Calculated properties

Crystal; Symmetry; System; Functional; Result
CuGaTe2; P3m1, no. 156; Te-site I (next to 3 Cu and 1 Ga), 1 in 18; r2SCAN meta-GGA; "unit-cell parameter a 4.283 angstrom; c-axis length 7.022 angstrom; mean dopant–neighbour distance over the 4 closest atoms 2.711 angstrom; ΔV/V (per-atom volumes) 1.151 %"
β-FeSi2; -; Fe-site Ru (site 1 of 2), 1 in 8; DFT (PBEsol); "unit-cell parameter a 9.832 angstrom; lattice parameter b 7.758 angstrom; c-axis length 7.805 angstrom; mean dopant–neighbour distance over the 8 closest atoms 2.408 angstrom; ΔV/V (per-atom volumes) 1.935 %"
FeAl3Si2; I4cm; -; r2SCAN meta-GGA; "unit-cell parameter a 6.018 angstrom; c-axis length 9.470 angstrom"
Nb2S8SnTi; C2, no. 5; -; r²SCAN+D3(BJ); "unit-cell parameter a 11.46 angstrom; lattice parameter b 7.121 angstrom; c-axis length 6.084 angstrom; ρ 4.072 g/cm3; lattice angle β of the conventional cell 90.13 °; average spacing between adjacent layers 5.731 angstrom"
As2GaIn2Sb; Pm, no. 6; In-site Hf (site 1 of 4), 12.5% Hf; r2SCAN meta-GGA; "unit-cell parameter a 7.527 angstrom; lattice parameter b 4.335 angstrom; c-axis length 10.59 angstrom; mean dopant–neighbour distance over the 4 closest atoms 2.649 angstrom; ΔV/V (per-atom volumes) 0.740 %"
PSr2; Fd-3m, no. 227; -; r2SCAN meta-GGA; "unit-cell parameter a 12.65 angstrom; ρ 2.708 g/cm3; mean nearest-neighbour distance 3.017 angstrom; minimum interatomic distance 3.017 angstrom"
MoPd8; I4/mmm, no. 139; -; r2SCAN meta-GGA; "unit-cell parameter a 8.276 angstrom; c-axis length 3.922 angstrom; ρ 11.71 g/cm3; mean nearest-neighbour distance 2.702 angstrom; minimum interatomic distance 2.684 angstrom"
calciotantite (CaO11Ta4); -; Ta-site Nb (site 2 of 2), 1 in 8; HSE06 hybrid DFT; "unit-cell parameter a 6.224 angstrom; c-axis length 12.26 angstrom; mean dopant–neighbour distance over the 6 closest atoms 1.982 angstrom; ΔV/V (per-atom volumes) -0.030 %"
Hf4PSi; P4/mcc, no. 124; Hf-site Ta, 1 in 16; r2SCAN meta-GGA; "unit-cell parameter a 6.411 angstrom; c-axis length 5.221 angstrom; mean dopant–neighbour distance over the 15 closest atoms 3.113 angstrom; ΔV/V (per-atom volumes) -0.971 %"
Co2Cu5Pt; Cmmm, no. 65; -; r2SCAN meta-GGA; "unit-cell parameter a 5.135 angstrom; lattice parameter b 7.227 angstrom; c-axis length 5.199 angstrom"
CuMg4Pd5; P4/mmm, no. 123; Pd-site Pt (next to 4 Cu, 4 Mg and 6 Pd), 1 in 20; r2SCAN meta-GGA; "unit-cell parameter a 3.165 angstrom; c-axis length 15.10 angstrom; mean dopant–neighbour distance over the 14 closest atoms 2.839 angstrom; ΔV/V (per-atom volumes) -0.011 %"
Re3S4TaTe4; R3m, no. 160; Te-site P (next to 3 Re), 1 in 16; r2SCAN meta-GGA; "unit-cell parameter a 7.074 angstrom; c-axis length 18.43 angstrom; mean dopant–neighbour distance over the 3 closest atoms 2.504 angstrom; ΔV/V (per-atom volumes) -0.737 %"
OZr3; P6322, no. 182; Zr-site Re, 1 in 18; r2SCAN meta-GGA; "unit-cell parameter a 5.617 angstrom; c-axis length 5.166 angstrom; ΔV/V (per-atom volumes) -2.284 %"
MnAl; Pm-3m; Co substituting for Mn, 1 in 16; r2SCAN meta-GGA; "unit-cell parameter a 3.020 angstrom; mean dopant–neighbour distance over the 8 closest atoms 2.554 angstrom; ΔV/V (per-atom volumes) -1.109 %"
MoO4Zr; I41/amd, no. 141; Zr-site vanadium, 1 in 4; r2SCAN meta-GGA; "unit-cell parameter a 4.967 angstrom; c-axis length 9.927 angstrom; mean dopant–neighbour distance over the 8 closest atoms 2.131 angstrom; ΔV/V (per-atom volumes) -2.684 %"
metacinnabar (HgS); -; Hg-site Rh, 1 in 16; r2SCAN meta-GGA; "unit-cell parameter a 5.907 angstrom; mean dopant–neighbour distance over the 4 closest atoms 2.364 angstrom; ΔV/V (per-atom volumes) -1.575 %"